Calculated properties

Calculations on C₅Zr₈ (R-3m) with r2SCAN, from the optical spectrum yield an ω_p,intra of 2.16 eV.